La$_{3}$Ni$_{4}$ in Immm by r²SCAN -> shear modulus μ 14.1 GPa, modulus of elasticity in tension 39.3 GPa, Poisson's ratio σ 0.39, mass per unit volume 7.28 g/cm³, bulk modulus of elasticity 60.0 GPa, universal anisotropy index (5G_V/G$_{R}$ + K$_{V}$/K$_{R}$ − 6) 1.1
Pd$_{6}$Cu$_{5}$Te in Immm by r²SCAN -> Pd 4d electron count per atom (filled states) 9.4, centre of gravity of the occupied Pd 4d states with respect to the Fermi energy -2.98 eV, Cu 3d electron count per atom (filled states) 9.8, centre of gravity of the occupied Cu 3d states with respect to the Fermi energy -2.26 eV, Te 5s electron count per atom (filled states) 1.7, centre of gravity of the occupied Te 5s states with respect to the Fermi energy -12.83 eV